| compound | space group | method | density of electronic states g(E) within roughly 0.2 eV on either side of the Fermi level [states/eV per atom] |
|---|---|---|---|
| tetragonal Cu2MgSe4Sn | P-42m | MS-PBEl | 0.136 |